Simulation summary

Task: estimate the PET-OMat-S (machine-learned potential) result for WSn<sub>2</sub>S<sub>4</sub>Se<sub>2</sub> (P1, #1) (Cm-ordered) (remark: doubtful: it includes the strain energy of another functional's geometry).
Answer: total energy with respect to the C2/m-ordered phase -8.932 meV per atom

Q: What does BEEF-vdW give for V<sub>2</sub>MoSe<sub>6</sub> (P-1, #2) (P-1-ordered) (remark: doubtful: it includes the strain energy of another functional's geometry)?
A: The total energy with respect to the C2/m-ordered phase is 21.63 meV per atom.

Q: What does DFT (LDA) give for SrCa<sub>2</sub>In<sub>2</sub>As<sub>4</sub> (P1, #1) (P1-ordered) (remark: doubtful: it includes the strain energy of another functional's geometry)?
A: The total energy with respect to the C2/m-ordered phase is -1.275 meV per atom.

Q: What does HSE12s give for Sc<sub>2</sub>IrNi<sub>2</sub>Pt (C2/c, #15) (remark: doubtful: it includes the strain energy of another functional's geometry)?
A: The total energy with respect to the C2/m-ordered phase is 19.82 meV per atom.

Q: What does r2SCAN+rVV10 give for FePt3Ni2 (P-1) (P-1 order) (remark: doubtful: it includes the strain energy of another functional's geometry)?
A: The total energy with respect to the C2/m-ordered phase is -16.81 meV per atom.

Q: What does HSE03 give for KAgHgS<sub>2</sub> (P1, #1) (remark: doubtful: it includes the strain energy of another functional's geometry)?
A: The total energy with respect to the C2/m-ordered phase is 5.324 meV per atom.

Q: What does DFT-HSE06 give for Co<sub>2</sub>Cu<sub>2</sub>Ni (P1, #1) (remark: doubtful: it includes the strain energy of another functional's geometry)?
A: The total energy with respect to the C2/m-ordered phase is -7.152 meV per atom.

Q: What does SevenNet-l3i5+D3(BJ) (machine-learned potential) give for Hf<sub>2</sub>ZrSnS<sub>8</sub> (P1, #1) (Cm-ordered)?
A: The total energy with respect to the C2/m-ordered phase is 0.802 meV per atom.

Task: estimate the DFT-PBEsol result for PbSnTe<sub>2</sub> (P2/m, #10).
Answer: total energy with respect to the C2/m-ordered phase 2.905 meV per atom

Task: estimate the RPA@r2SCAN result for WSeTe (Cm, #8).
Answer: total energy with respect to the C2/m-ordered phase 58.19 meV per atom

Task: estimate the PET-OMat-S (machine-learned potential) result for ordered PbS<sub>0.5</sub>Te<sub>0.5</sub> (Cm, #8).
Answer: total energy with respect to the C2/m-ordered phase -6.580 meV per atom

Q: What does DFT-r2SCAN give for Ca<sub>2</sub>MgTl<sub>4</sub>Al<sub>2</sub> (P1, #1) (remark: doubtful: it includes the strain energy of another functional's geometry)?
A: The total energy with respect to the C2/m-ordered phase is 15.08 meV per atom.